{"compound": "densified a-SiO2", "system": "one CO molecule", "method": "r²SCAN on r²SCAN+rVV10 geometries", "remark": "not checked against measurements; the glass is a bond-switching model", "5-cell median of the bottleneck energy on the easiest permeation path through the glass, relative to the permeant in vacuum [eV]": 2.16, "median of E_TS − E_min for diffusion over 5 cells (TS: highest point of the easiest path through the glass, min: lowest-energy site) [eV]": 1.96}